AM05 gives Ca₃Ag₃As₂P (P3) (remark: doubtful: it includes the strain energy of another functional's geometry) a total-energy difference E − E(ordered P-62m) of -1.923 meV/atom.